Calculated properties

At the ωB97M-V//ωB97X-D3(BJ) level, gaseous Ta(NEt)Br3 (name: tribromo(ethylimido)tantalum) shows a Ta 5d share of the extra electron's orbital in the relaxed anion of 70 %, a Br 4p share of the extra electron's orbital in the relaxed anion of 19 %, a share of the extra electron's orbital in the relaxed anion that lies outside the free atoms' occupied shells of 6 % and a root-mean-square radius of the extra electron's orbital in the relaxed anion of 1.8 Å.
According to LC-ωPBE-D3(BJ)/SMD//B3LYP-D4, the aqueous cleavage of the B-O bond of B(OH)2-OSi(OH)3 (a cluster model of borosilicate glass) by acid hydrolysis with H3O⁺ (no further explicit waters, etchant at 1 mol/L, associative path) (remark: this method missed its lab check; with so few waters the separated reactants lie too high, so the etchant seems too reactive) has a Gibbs energy of the reactant complex relative to the separated reactants (25 °C) of -11.7 kJ/mol, a Gibbs energy of the first transition state relative to the separated reactants (B-O forms, 25 °C) of 69.4 kJ/mol, a Gibbs energy of the intermediate relative to the separated reactants (adduct, 25 °C) of 49.7 kJ/mol and a Gibbs energy of the product complex relative to the separated reactants (25 °C) of 14.0 kJ/mol.
At the CCSD(T)//PBE0-D3(BJ) level, the gas-phase reaction Sc(NEtMe)3 + NH3 → Sc(NH2)(NEtMe)2 + HNEtMe (remark: not checked against measurements) shows a reaction enthalpy at 298 K of 7.8 kJ/mol.
According to HSE06 hybrid DFT, Br on O's site in alpha-quartz SiO2 (space group P3221) (net spin 0 μB at charge +1 and 1 μB at charge 0) (remark: such values missed their lab check) has a relaxation energy (charge +1, from the geometry of charge 0) of 3.21 eV.
According to r²SCAN-D4//ωB97X-D3(BJ), the gas-phase dissociation Al(CH2Ph)Cl2 → Al(CH2Ph)Cl + Cl (remark: not checked against measurements) has a bond dissociation energy at 0 K of 4.98 eV.
According to rev-vdW-DF2//PBE0-D3(BJ), the gas-phase reaction Si(CH3)3(OC(CH3)(CHC(CH3)(O))) → Hacac + Si(CH2)(CH3)2 (Hacac: acetylacetone (enol)) (remark: the same calculation in ωB97M-V missed its lab check on main-group barriers) has an activation enthalpy at 298 K (one step) of 270.3 kJ/mol.
According to HSE06 ΔSCF on r²SCAN geometries, a vacancy of O next to a vacancy of O in InGaZnO4 (space group P2/m) (Ga and Zn ordered in rows, charge 0, on the O site with 2 Ga at 1.88 to 2.15 Å and 2 Zn at 1.97 Å, atom: Zn with 4 O at 2.01 to 2.26 Å, 1.7 Å from the defect) (remark: such values missed their lab check, which had only other elements) has a core-level Zn 2p binding-energy shift (relative to the perfect crystal) of 0.22 eV.
According to DFT (PBEsol), wurtzite-structure Al0.67Sc0.33N with 6.25% cation-site occupancy by titanium and 2.08% charge-compensating metal-site vacancies (stress-free, one quasi-random Al28Sc16Ti3N48 cell, single domain) (remark: the same calculation in r2SCAN+rVV10 missed its lab check) has a piezoelectric constant d33 of 65.2 pm/V, a piezoelectric constant d31 of -21.5 pm/V, a piezoelectric constant d15 of -1.2 pm/V and a piezoelectric constant d33,f of a clamped film (along c) of 24.68 pm/V.
According to r2SCAN meta-GGA, the P interstitial in zincblende carborundum (remark: this charge state isn't settled) has a distance from the P atom to its nearest neighbour, C (charge +1) of 1.74 Å.
According to PBE0-D3(BJ), the gas-phase reaction V(OtBu)4 → V(OH)(OtBu)3 + Me2C=CH2 (remark: not checked against measurements) has a reaction enthalpy at 298 K of 84.1 kJ/mol and a reaction entropy at 298 K and 1 bar of 206 J/(mol K).
At the B2GP-PLYP-D3(BJ)//ωB97X-D3(BJ) level, the gas-phase ion-pair formation e⁻ + IrMeF2 → IrF2⁻ + CH3⁺ + e⁻ (remark: not checked against measurements) shows a thermochemical threshold energy at 0 K of 9.58 eV.
At the r2SCAN meta-GGA level, Gd+Ta co-substituted ZrO2 with the tetragonal P42/nmc structure (cation-site fractions: 12.5% Gd, 12.5% Ta) (stress-free, one quasi-random Zr24Gd4Ta4O64 cell) (remark: the same calculation in r2SCAN+rVV10 missed its lab check) shows a mean static permittivity (at fixed strain) of 40.2, a lowest principal static permittivity (at fixed strain) of 23.9, a middle principal static permittivity (at fixed strain) of 48.2 and a highest principal static permittivity (at fixed strain) of 48.5.